{"compound": "alpha-quartz SiO₂", "system": "F_O-V_Si, charge 0, spin 1/2, about C1 symmetry, nucleus: O with 2 Si at 1.61 to 1.62 Å, 2.52 Å from the atom with the most spin", "method": "HSE06", "¹⁷O isotropic hyperfine coupling constant [MHz]": -2.97, "axial component of the ¹⁷O hyperfine tensor, (A∥ − A_iso)/2 [MHz]": -10.3, "oxygen-17 quadrupole coupling constant (QCC) [MHz]": -5.08, "electric field gradient asymmetry parameter": 0.46, "net unpaired spin inside the atomic Voronoi polyhedron [electrons]": 0.053, "spin-up minus spin-down s occupation in the atom's PAW sphere [electrons]": 0.001}
{"compound": "monoclinic HfO2", "space_group": "P21/c", "system": "Cu on Hf's site, charge +1, spin 1, about C1 symmetry, nucleus: O with 2 Hf at 2.06 to 2.09 Å and 1 O at 2.30 Å, 2.71 Å from the atom with the most spin", "method": "PBEsol on HSE06 geometries", "remark": "a lower, rearranged state exists; the ground state is unsure", "¹⁷O isotropic hyperfine coupling constant [MHz]": -13.5, "axial component of the ¹⁷O hyperfine tensor, (A∥ − A_iso)/2 [MHz]": -44.6, "oxygen-17 quadrupole coupling constant (QCC) [MHz]": -8.82, "net unpaired spin inside the atomic Voronoi polyhedron [electrons]": 0.630}